DFT results

gas-phase reaction TiEt4 → TiEt3 + Et | r²SCAN-D4//PBE0-D3(BJ) | bond dissociation energy at 298 K (as an enthalpy): 241.5 kJ/mol
an isolated pair of neutral Ca and Se atoms, lowest electronic state found, the interaction energy over the bare nuclei's repulsion | scalar-relativistic r²SCAN (remark: not checked against measurements) | interatomic screening function at 2 Å separation: -0.000350 | interatomic screening function at 2.2 Å separation: -0.000741
Cr on W's site beside an adatom of H in free-standing monolayer 2H-WSe2 | HSE06 hybrid DFT (remark: the same atoms are lower as another defect; the spin is unsure; may be a broken-symmetry spin state; such sites, shapes and spins missed their lab check) | net magnetic moment from spin at q = +1: 0.0 μB
the gas-phase dissociation CCl2Br2⁻ → CCl2Br + Br⁻ | ωB97M-V//ωB97X-D3(BJ) (remark: not checked against measurements) | 0 K dissociation energy: 0.40 eV